Compound, Case, Functional, Remark, ¹⁷O quadrupole coupling constant (C_Q) [MHz]
low-density amorphous structure of InGaZnO4 at 4.75 grams per cubic centimetre, "O atom (bonded to 1 In, 1 Ga and 1 Zn; 3.79 Å from the defect) at an O vacancy holding one H (charge +1; as H on metal; the missing O was bonded to 2 Ga and 1 Zn; nearest metals Zn at 2.0 Å, Ga at 2.5 Å, Ga at 3.3 Å, In at 3.6 Å and In at 3.7 Å)", LAK on r2SCAN geometries, such values missed their lab check; a learned potential made the glass; includes a lasting rearrangement of the glass, 3.41